{"compound": "KInCl₂ (potassium indium chloride)", "space_group": "Cmcm, No. 63", "method": "HSE06", "computed energy band gap [eV]": 1.90}